Simulation summary

a-In-Ga-Zn-O (In:Ga:Zn = 3:2:1) containing an H_i defect, mean across samples, E$_{F}$ at CBM, reservoir ½H$_{2}$ by r2SCAN meta-GGA (remark: a learned potential made the glass; the activation energy is too high, to judge by measurements) → lowest formation energy plus long-range migration barrier (charge +1) -0.07 eV
interstitial H in amorphous In-Ti-O with an In/Ti atomic ratio of 5/1, mean across samples, E$_{F}$ at CBM, reservoir ½H$_{2}$ by HSE06 (relaxed in HSE06) (remark: a learned potential made the glass; the activation energy is too high, to judge by measurements on In-Ga-Zn oxides) → lowest formation energy plus long-range migration barrier (charge +1) 0.28 eV
a-In-Sn-Zn-O (In:Sn:Zn = 1:1:1) containing an H_i defect, 150-atom supercell, sample 2, E$_{F}$ at the CBM, referenced to ½H$_{2}$ by HISS (remark: a learned potential made the glass; the activation energy is too high, to judge by measurements on In-Ga-Zn oxides) → lowest formation energy plus long-range migration barrier (charge +1) 0.32 eV